Computed values

[r²SCAN] interphase-boundary diffusion of Nb along coincidence-matched Mo(110)/Ti-terminated TiN(111), commensurate 14:13 interface supercell, rotated 0.8°, TiN strained 0.2%/-2.7% (remark: this method missed its lab check; an idealized interface): substitutional niobium energy relative to the most stable niobium state there = 0.00 eV, excess energy of the Nb_Mo–V_Mo defect complex over the most favorable Nb state there = 2.83 eV